Calculated properties

formula	symmetry	case	functional	remark	result
Co2Zn2Si	P-3m1	at the lattice parameters of Co2Al2Si	DFT-LDA	-	density of states within about 0.2 eV of the Fermi level 0.561 states/eV per atom
CrFeCoSi	F-43m	-	GGA-PBEsol	-	density of states within about 0.2 eV of the Fermi level 1.061 states/eV per atom; mean Fermi velocity 1.585 10⁵ m/s; spin polarisation near the Fermi level 6.51 %; largest spin moment on one atom 2.171 μB
AgCu2Al	Ama2	at the lattice parameters of AgCu2Sn	HSE	-	density of states within about 0.2 eV of the Fermi level 0.297 states/eV per atom
WPdPt	Cmcm	+3.6% (100) biaxial strain, out-of-plane dimension fixed	GGA-PBEsol	-	density of states within about 0.2 eV of the Fermi level 0.660 states/eV per atom; energy relative to the unstrained cell 75.91 meV/atom; mean in-plane stress, positive in tension 20.70 GPa
CoSi	Pnma	+2.4% (001) biaxial strain, out-of-plane dimension fixed	r²SCAN	-	density of states within about 0.2 eV of the Fermi level 0.583 states/eV per atom; energy relative to the unstrained cell 18.86 meV/atom; mean in-plane stress, positive in tension 10.38 GPa
A15 Cr3Ge	-	-4.5% (111) biaxial strain, out-of-plane dimension fixed	DFT-LDA	-	density of states within about 0.2 eV of the Fermi level 0.675 states/eV per atom
ScTiFe4	F-43m	-	AM05	doubtful	density of states within about 0.2 eV of the Fermi level 0.714 states/eV per atom; spin polarisation near the Fermi level 14.38 %; largest spin moment on one atom 1.989 μB
TiPS	P4/nmm	-	r²SCAN	-	density of states within about 0.2 eV of the Fermi level 0.463 states/eV per atom; Drude plasma energy (mean over directions) 4.247 eV; Drude plasma energy (in the basal plane) 5.020 eV; Drude plasma energy (along c) 1.928 eV; resistivity times mean free path, ρλ (mean over directions) 13.66 10⁻¹⁶ Ω m²; resistivity times mean free path, ρλ (in the basal plane) 10.18 10⁻¹⁶ Ω m²
InPd	P63/mmc	-	r2SCAN-L	-	density of states within about 0.2 eV of the Fermi level 0.352 states/eV per atom; mean Fermi velocity 9.256 10⁵ m/s
SrMgZnGa2	I-4m2	-	GGA-PBEsol	-	density of states within about 0.2 eV of the Fermi level 0.420 states/eV per atom; shear modulus (Hill average) 33.35 GPa; Young's modulus (Hill average) 82.04 GPa; elastic constant C11 91.11 GPa; elastic constant C12 23.26 GPa; elastic constant C13 34.83 GPa
Fe2Co2Al	R-3m	-	r2SCAN+rVV10	-	density of states within about 0.2 eV of the Fermi level 0.422 states/eV per atom; spin polarisation near the Fermi level -26.32 %; largest spin moment on one atom 2.840 μB
Ga3AlAs2Bi2	Cmm2	on the lattice of Ga3AlAs2Sb2	r²SCAN	-	density of states within about 0.2 eV of the Fermi level 0.012 states/eV per atom
orthorhombic CrB	-	+2.25% shear, axes [001] and [010]	HSE	-	density of states within about 0.2 eV of the Fermi level 0.411 states/eV per atom; mean Fermi velocity 4.960 10⁵ m/s; energy relative to the unstrained cell 3.222 meV/atom; shear stress 5.646 GPa
Ti3Ta	Cmcm	-	GGA-PBEsol	-	density of states within about 0.2 eV of the Fermi level 1.175 states/eV per atom
TiNbGaC	P-6m2	-	DFT-LDA	-	density of states within about 0.2 eV of the Fermi level 0.300 states/eV per atom
InTi5	P-6m2	at 10 GPa	r²SCAN	-	density of states within about 0.2 eV of the Fermi level 0.826 states/eV per atom
MgLu3O	Pm-3m	+3% (111) biaxial strain	r²SCAN	-	density of states within about 0.2 eV of the Fermi level 0.532 states/eV per atom; energy relative to the unstrained cell 20.36 meV/atom; mean in-plane stress, positive in tension 5.010 GPa
La3AuCu2	P4/mmm	at the lattice parameters of La3AuZn2	HSE12	doubtful	density of states within about 0.2 eV of the Fermi level 0.647 states/eV per atom
MgHf3P4	Pm-3m	-	GGA-PBEsol	-	density of states within about 0.2 eV of the Fermi level 0.275 states/eV per atom
Ni2Al	Cmc21	-	LAK	-	density of states within about 0.2 eV of the Fermi level 0.718 states/eV per atom
LaCu	P63/mmc	on the lattice of LaIr	GGA-PBEsol	-	density of states within about 0.2 eV of the Fermi level 1.292 states/eV per atom; Drude plasma energy (mean over directions) 4.250 eV; Drude plasma energy (in the basal plane) 4.490 eV; Drude plasma energy (along c) 3.724 eV; resistivity times mean free path, ρλ (mean over directions) 11.12 10⁻¹⁶ Ω m²; resistivity times mean free path, ρλ (in the basal plane) 9.815 10⁻¹⁶ Ω m²
NbW3Ti2C3	P3m1	-	GGA-PBEsol	-	density of states within about 0.2 eV of the Fermi level 0.445 states/eV per atom; shear modulus (Hill average) 134.7 GPa; Young's modulus (Hill average) 344.5 GPa; elastic constant C11 473.8 GPa; elastic constant C12 142.9 GPa; elastic constant C13 156.0 GPa
Zr3MoRh2	P4/mmm	-	TPSS	-	density of states within about 0.2 eV of the Fermi level 0.671 states/eV per atom
ScPtPdIn	F-43m	-3.6% (111) biaxial strain	mBEEF	-	density of states within about 0.2 eV of the Fermi level 0.428 states/eV per atom; mean Fermi velocity 7.168 10⁵ m/s; energy relative to the unstrained cell 38.62 meV/atom; mean in-plane stress, positive in tension -10.20 GPa
MgPd5	Cmmm	-	DFT-LDA	-	density of states within about 0.2 eV of the Fermi level 1.005 states/eV per atom
orthorhombic OsB2	Pmmn	+2% (001) biaxial strain	TPSS	-	density of states within about 0.2 eV of the Fermi level 0.210 states/eV per atom; energy relative to the unstrained cell 14.57 meV/atom; mean in-plane stress, positive in tension 12.41 GPa
ScHfNi	P4/nmm	-	r2SCAN-L	-	density of states within about 0.2 eV of the Fermi level 0.932 states/eV per atom
A15 Ta3Au	Pm-3n	+1% uniaxial strain along [001]	r²SCAN	-	density of states within about 0.2 eV of the Fermi level 1.383 states/eV per atom; energy relative to the unstrained cell 1.840 meV/atom; uniaxial stress, positive in tension 3.464 GPa
TiVC	P21/m	-	HSE	-	density of states within about 0.2 eV of the Fermi level 0.494 states/eV per atom
Sn2Si2CGe3	Amm2	at 6 GPa	MS-PBEl	-	density of states within about 0.2 eV of the Fermi level 0.125 states/eV per atom
Mg4RhAg	P4/mmm	at p = 4.5 GPa	r²SCAN	-	density of states within about 0.2 eV of the Fermi level 0.265 states/eV per atom
Pd2CoAu	P4/mmm	-	optB86b-vdW	-	density of states within about 0.2 eV of the Fermi level 0.914 states/eV per atom; mean Fermi velocity 3.395 10⁵ m/s; spin polarisation near the Fermi level -66.48 %; largest spin moment on one atom 2.002 μB